1. iron selenide, ultrathin sheet: SevenNet-l3i5 (machine-learned potential) softest optical mode frequency at q = 0 (negative if unstable) 124.6 cm^-1